Compound, Symmetry, Case, Method, Electron-phonon resistivity at 300 K [μΩ-cm]
Ta3In, P4/mmm, +0.8% uniaxial strain along [001], r2SCAN meta-GGA, 28